Within r²SCAN, BaGaSnH [P3m1, trigonal] (element: H) is found to have an energy above hull (E_hull) of the H-free host framework of 9 meV per atom.